Simulation summary

Sn₃AlIn₂Ni₆ in Pmm2; DFT-r2SCAN; imaginary part of the interband dielectric function at 0.5 eV: 43; imaginary part of the interband dielectric function at 0.75 eV: 35; imaginary part of the interband dielectric function at 1 eV: 29; imaginary part of the interband dielectric function at 1.25 eV: 32; imaginary part of the interband dielectric function at 1.5 eV: 24; imaginary part of the interband dielectric function at 2 eV: 11
RbYGeSe3 in P21/m; DFT-HSE06; theoretical energy band gap: 1.53 eV
ZnAgCa₂F₈ in P1̄; DFT-r2SCAN; mean atoms-in-molecules (AIM) basin volume for Ag: 15.2 Å^3; mean atoms-in-molecules (AIM) basin volume for Ca: 11.3 Å^3; mean atoms-in-molecules (AIM) basin volume for Zn: 9.6 Å^3; mean atoms-in-molecules (AIM) basin volume for F: 13.7 Å^3
PtMg₃ in P6₃/mmc; DFT-r2SCAN; volume-specific absorption cross-section σ_abs/V of a small sphere in H₂O (400–700 nm): 25 μm²/μm³; volume-specific absorption cross-section σ_abs/V of a small sphere in H₂O (700–1350 nm): 4.9 μm²/μm³
TiLaSbO₆ in P3̄1c; DFT-r2SCAN; C11: 267 GPa; C12: 132 GPa; C13: 95.7 GPa; C33: 171 GPa; C44: 56.6 GPa; C15: 25.3 GPa
VFeIrGa in F-43m; DFT-r2SCAN; largest sphere-integrated spin magnetic moment: 2.42 Bohr magnetons
Ti2Ru3Sb2 in R3m; r2SCAN shifted to the HSE06 gap; n_o(589 nm): 6.84; c-axis refractive index at 589 nm: 6.66
Sr3In2As4 in C2/c; r2SCAN+rVV10 shifted to the HSE06 gap; refractive index at 33° from [001] at a wavelength of 589 nm: 3.53; refractive index at 589 nm in a direction 32° from the a axis: 3.80; refractive index n_b at 589 nm: 3.81
K3TlPu2Se6 in C2/m; r2SCAN+rVV10 shifted to the HSE06 gap; n(0): 2.98; optical permittivity ε_opt: 8.89; refractive index at 589 nm: 2.39; Δn(λ → ∞): 0.871; birefringence at 589 nm: 0.405; direct absorption onset at α = 1 μm⁻¹: 0.62 eV
monoclinic wolframite-type WCuO₄; DFT-r2SCAN; C11: 220 GPa; C12: 133 GPa; C13: 87.7 GPa; C22: 306 GPa; C23: 112 GPa; C33: 236 GPa
Al₅As₃Se₃ in Pmm2; DFT-r2SCAN; distance between the nearest aluminum and selenium atoms: 2.32 Å; distance between the nearest aluminum and arsenic atoms: 2.44 Å
Fe₂MoV in P4/mmm; DFT-r2SCAN; V 3d orbital occupancy per atom: 3.9; centre of gravity of the occupied V 3d states with respect to the Fermi energy: -2.20 eV; Mo 4d orbital occupancy per atom: 5.4; centre of gravity of the occupied Mo 4d states with respect to the Fermi energy: -2.43 eV; Fe 3d orbital occupancy per atom: 6.7; centre of gravity of the occupied Fe 3d states with respect to the Fermi energy: -2.86 eV
Hf3Ti4As4 in Immm; DFT-r2SCAN; heat of formation: -0.92 eV/atom
In₂NiCa₈ in C2/m; DFT-r2SCAN; mean Bader charge on calcium atoms: 1.17 e; mean Bader charge on nickel atoms: -3.38 e; mean Bader charge on indium atoms: -3.00 e
BiPdBa in P6̄m2; r2SCAN+rVV10; mean atoms-in-molecules (AIM) basin volume for Ba: 28.6 Å^3; mean atoms-in-molecules (AIM) basin volume for Pd: 28.6 Å^3; mean atoms-in-molecules (AIM) basin volume for Bi: 36.1 Å^3
NpTlSbO₆ in Imma, recoil-free γ-ray resonance absorption by antimony-121; DFT-r2SCAN; δ_IS (Sb, rel. to InSb): 8.34 mm/s; Sb quadrupole coupling constant: 1.27 mm/s; EFG tensor eigenvalue V_zz for Sb: -2.89 ×10²¹ V/m²; electric field gradient asymmetry η at the antimony nucleus: 0.47
Sr₂LiSi₃ in Fddd; DFT-r2SCAN; plasma energy: 0.33 eV; v_F,rms: 1.34 ×10⁵ m/s; resistivity–mean free path product (ρλ): 650 ×10⁻¹⁶ Ω m²; ω_p,min: 0.25 eV; highest plasma frequency ω_p in any direction: 0.41 eV; electrical resistivity times electron mean free path (ρ·λ) for transport along the best axis: 440 ×10⁻¹⁶ Ω m²
YCsS₄ in P4/nbm; r2SCAN+rVV10; EFG tensor eigenvalue V_zz for S: 25.7 ×10²¹ V/m²; electric field gradient asymmetry η at the sulfur nucleus: 0.05; unsigned quadrupole coupling constant (QCC) of S: 43.2 MHz; highest nuclear quadrupole resonance frequency of sulfur: 21.6 MHz
HfInAgS₃ in Cmcm; DFT-r2SCAN; E_above_hull: 71 meV per atom; E_coh: 4.48 eV/atom; density: 5.91 g/cc; DFT+SOC formation energy: -1.064 eV/atom
ZnCeSbO in P4/nmm; DFT-r2SCAN; d ln μ/d ln V of the magnetic moment μ: 0.21; bulk modulus −V(∂P/∂V): 62.7 GPa
ZrTi2Ga in P4/mmm; DFT-r2SCAN; Zr 4d partial density of states at the Fermi level per eV per Zr atom: 0.65; Ti 3d partial density of states at the Fermi level per eV per Ti atom: 0.64; Ga 4s partial density of states at the Fermi level per eV per Ga atom: 0.008; Ga 4p partial density of states at the Fermi level per eV per Ga atom: 0.18
Sr3LaMn2O8 in Amm2; r2SCAN+U; heat of formation: -2.91 eV/atom
AlPd₂Sc₂ in Immm; DFT-r2SCAN; volume-specific absorption cross-section σ_abs/V of a small sphere in H₂O (400–700 nm): 22 μm²/μm³; volume-specific absorption cross-section σ_abs/V of a small sphere in H₂O (700–1350 nm): 6.4 μm²/μm³
Hf2NbPt in P4/mmm; DFT-r2SCAN; R(450 nm): 54 %; R(550 nm): 59 %; R(633 nm): 61 %; R(650 nm): 62 %